Computed values

At the HSE06 (partly with r2SCAN force constants) + T-matrix and Boltzmann transport level, a substitutional niobium impurity at the gallium site (NbGa) in monoclinic Ga2O3 (octahedral Ga site, +2 charge state, free-carrier scattering neglected, directionally averaged) (remark: the same calculation in r2SCAN missed its lab check on dopants that give free carriers; the defect's scattering is probably a little low) shows a lattice thermal conductivity at room temperature for a defect concentration of 1 × 10¹⁷ cm⁻³ of 16.2 W/m-K, a κph (T = 300 K, n_def = 1 × 10¹⁸ cm⁻³) of 16.2 W/m-K, a phononic thermal conductivity at room temperature with 1 × 10¹⁹ defects per cubic centimetre of 15.8 W/m-K, a phononic thermal conductivity at room temperature with 1 × 10²⁰ defects per cubic centimeter of 13.5 W/m-K and a lattice thermal conductivity at room temperature for a defect concentration of 1 × 10²¹ cm⁻³ of 7.78 W/m-K. At the r2SCAN+rVV10 level, the reaction N-SiH2(NEt2)* + NH2 → N-SiH(NEt2)* + NH3 (hydrogen abstraction by a radical; following N-H* + SiH2(NEt2)2 → N-SiH2(NEt2)* + HNEt2; the grafted Si is bonded to one NH of the surface) on β-Si3N4(0001) with 6.0 NH2 and 6.0 NH per nm² (1.50 nm² cell) (remark: so low a frequency is only rough) shows a lower bound on the imaginary frequency of the transition state of 168 cm⁻¹. According to r2SCAN (VASP), silicon replacing gold at the intrinsic stacking fault on the (111) plane in Au in Fm-3m has a QTAIM charge of Si in the site adjacent to the fault plane of 0.6 e, a minimum Si–Au separation for the site nearest the fault plane of 2.678 Å, a Si off-site displacement (site nearest the fault plane) of 0.30 Å, a QTAIM charge of Si at a site remote from the fault of 0.6 e, a minimum Si–Au distance far from the fault plane of 2.880 Å and a Si off-site displacement (far from the fault plane) of 0.00 Å. At the r2SCAN level, an O atom (bonded to 2 Ga and 2 Zn; 3.17 Å from the defect) at an O vacancy (charge 0; the missing O was bonded to 1 In, 1 Ga and 2 Zn; nearest metals Ga at 1.6 Å, Zn at 1.7 Å, In at 2.4 Å, Zn at 2.6 Å and Zn at 3.3 Å) in amorphous multicomponent oxide with In, Ga and Zn cations in a mole ratio of 1:1:4 (remark: such values missed their lab check; a learned potential made the glass) shows an electric quadrupole coupling constant C_Q of the O-17 nucleus of 2.65 MHz and an EFG tensor asymmetry of 0.87. At the HSE06 on r2SCAN geometries level, a Zn atom (bonded to 5 O; 2.30 Å from the defect) at interstitial H (charge +1; as a hydroxyl; nearest metals Zn at 2.3 Å, In at 2.6 Å, In at 2.7 Å, In at 2.8 Å and In at 2.9 Å) in amorphous multicomponent oxide with In, Ga and Zn cations in a mole ratio of 5:1:3 (remark: such values missed their lab check; a learned potential made the glass) shows a ⁶⁷Zn quadrupolar coupling constant C_Q of 17.7 MHz. At the transition-state theory on r2SCAN+rVV10 level, the reaction NH2* + H* → NH* + H2(g) (elimination from an adsorbed fragment; the group's H leaves with the other site's H) at two neighbouring top atoms (Al-NH2 and Al-H) on otherwise H-covered AlN(0001) (H on three top atoms in four, 1.00 nm² cell) (remark: not checked against measurements; the surface rearranged as it relaxed) shows a base-10 logarithm of the barrier-crossing rate constant in s⁻¹ at 1100 °C of 8.3, a base-10 logarithm of the barrier-crossing rate constant in s⁻¹ at 1350 °C of 9.1 and a base-10 logarithm of the barrier-crossing rate constant in s⁻¹ at 1600 °C of 9.6. At the r2SCAN level, O_i defect in amorphous Ga-Zn oxide, cation ratio Ga:Zn = 1:2 (site that forms a peroxide in charge state 0, with one O bonded to Ga at 1.95 Å and Zn at 2.07 and 2.25 Å and the other to Zn at 2.07 and 2.09 Å, EF at the CBM, referenced to ½O2) (remark: a learned potential made the glass; not checked against measurements, and a related check on crystals missed; a single hole may be bound too weakly; one site in one model) shows an E_form, charge state -1 of -0.72 eV. At the HSE06-D3(BJ)//r2SCAN+rVV10 level, tricarbonyl(trimethylenemethane)ruthenium adsorbed on a full inhibitor layer of butanethiol (bound by BuSH + OH* → C4H9S* + H2O; 3.1 per nm²), less one molecule per cell, on amorphous Ta2O5 with 4.7 OH per nm² (1.27 nm² cell) (remark: not checked against measurements; one patch of a glass that a learned potential made; the slab has a lower form) shows a molecular adsorption energy (negative if bound) of -1.09 eV.